Simulation summary

Formula, Space group, System, measured, Functional, Remark, Result
GaTlPAs, #25, (001) in-plane biaxial strain of +1.5%, -, AM05, -, mean atomic volume 25.8 Å^3/atom
Ni6Ge2P, #189, -, -, DFT (LDA), -, mean atomic volume 11.0 Å^3/atom
CrMo6WN8, #6, -, -, PET-OMat-S (machine-learned potential), -, formation enthalpy -0.45 eV atom⁻¹
CeCsO2, #123, uniaxially strained by -1% along [001], -, PET-OMat-S (machine-learned potential), -, mean atomic volume 23.5 Å^3/atom
Nb2WCN2, #71, -, -, DFT (LDA), -, mean atomic volume 10.4 Å^3/atom
NbTiCSi, P4/mmm, -, -, DFT-PBE, -, density of states within about 0.2 eV of the Fermi energy 0.451 states/eV per atom; mean magnitude of the group velocity on the Fermi surface 4.798 10⁵ m/s
GaInO3, #155, (10-10) in-plane biaxial strain of -1.5%, "unstrained GaInO3 (β-Ga2O3 type, C2/m): band gap 3.3 eV (approximate)", GLLB-SC, -, calculated bandgap energy 3.27 eV
ZrHfCN, #6, uniaxially strained by -1% along [010], -, DFT-PBEsol, -, unit-cell parameter a 5.622 Å; lattice constant b 3.211 Å; c 10.78 Å; theoretical density 10.25 g/cc; average nearest-neighbor distance 2.266 Å; distance from carbon to the closest atom in its first coordination shell 2.264 Å
ordered Hf0.25Zr0.75O2, #71, -, -, SevenNet-l3i5 (machine-learned potential), -, Voigt–Reuss–Hill shear modulus 87.27 GPa; aggregate Young's modulus Y (VRH) 228.4 GPa
ScInGeSiO7, P1, -, -, MACE-MPA-0 (machine-learned potential), -, mean atomic volume 12.7 Å^3/atom
RuHfPb2O6, #123, -, -, DFT-PBEsol, doubtful, magnetic moment 0.14 μ_B/atom
GaCr4Se8, #216, -, -, DFT-PBEsol, -, mean atomic volume 18.0 Å^3/atom
AuLi2P, #194, (0001) in-plane biaxial strain of +1.2%, -, DFT-PBE, -, density of states within about 0.2 eV of the Fermi energy 0.075 states/eV per atom
ZrSSe, -, 2D sheet, -, HSE06@PBE, doubtful, IP 6.19 eV
Te, #221, (001) in-plane biaxial strain of -1.2%, -, DFT-PBEsol, doubtful, DOS at the Fermi level 0.532 states/eV per atom; strain energy per atom 4.097 meV/atom
CuInBr4, C2/m, on the lattice of CuGaBr4, -, PBE+D3(BJ), -, average nearest-neighbor distance 2.634 Å; mean distance d_avg of the 6 nearest atoms from the In site 2.692 Å